Calculated properties

NbMo$_3$Si$_3$Ge (Pm) / PET-OMat-S (machine-learned potential) / bulk modulus: 183 GPa
In2TeSe (R3m) / LDA / bulk modulus: 27 GPa
hcp Pd, relaxed from hcp / GFN1-xTB (tight binding) / bulk modulus: 149 GPa; vs experiment: Pd (fcc, Fm-3m): bulk modulus = 189 GPa
Co3Cu5 (P2/m) / SevenNet-0 (machine-learned potential) / bulk modulus: 164 GPa
Ir$_3$PdGeSi$_3$ (Pm) / PET-OMat-S (machine-learned potential) / bulk modulus: 183 GPa
WRe (Cmmm) / MACE-MPA-0 (machine-learned potential) / bulk modulus: 331 GPa
MgIn$_2$GeO$_6$ (P$\bar{6}$m2) / MACE-MPA-0 (machine-learned potential) / bulk modulus: 139 GPa
B$_3$N$_2$P (P6$_3$/mmc) / rVV10 / bulk modulus: 97 GPa
MnNi2 (I4/mmm) / SevenNet-l3i5 (machine-learned potential) (remark: not the ground state) / bulk modulus: 221 GPa
ordered YAl$_{0.5}$In$_{0.5}$N$_2$ (Cm) / PET-OMAD-S+D3(BJ) (machine-learned potential) / bulk modulus: 144 GPa
ZnN$_2$H$_4$Se (P2$_1$) / PET-OMAD-S (machine-learned potential) / bulk modulus: 28 GPa
ordered Ga$_{0.5}$Al$_{0.5}$As (P3m1) / GFN1-xTB (tight binding) / bulk modulus: 61 GPa
PdNi$_3$Si$_8$ (Cmmm) / MACE-MPA-0 (machine-learned potential) / bulk modulus: 148 GPa
LiTiO$_2$ (P4/mmm) / vdW-DF / bulk modulus: 173 GPa
SrFeCO2 (P4/mmm), spins ferromagnetic / PBE / bulk modulus: 124 GPa
Ir$_3$Pt (Pm$\bar{3}$m) / MACE-MPA-0 (machine-learned potential) / bulk modulus: 376 GPa
B2 CoAl (Pm-3m) / PET-OMat-S (machine-learned potential) / bulk modulus: 176 GPa; vs experiment: bulk modulus = 162 GPa (CsCl type)
hcp Hf / PBE / bulk modulus: 109 GPa; vs experiment: bulk modulus = 110 GPa (hexagonal)
ordered Si$_{0.5}$Ge$_{0.5}$ (Cm) / GFN1-xTB (tight binding) / bulk modulus: 78 GPa
2H-SnS$_2$ / PBE+D3(BJ) / bulk modulus: 35 GPa; vs experiment: bulk modulus = 27.9 GPa
Hg3SeTe2 (P3m1) / Stillinger-Weber (force field) / bulk modulus: 45 GPa
YMnS$_3$ (Pm$\bar{3}$m) / PET-OMat-S (machine-learned potential) / bulk modulus: 59 GPa
B11 ZrAg (P4/nmm) / PBEsol / bulk modulus: 122 GPa
CuAl (R$\bar{3}$m) / PBEsol / bulk modulus: 121 GPa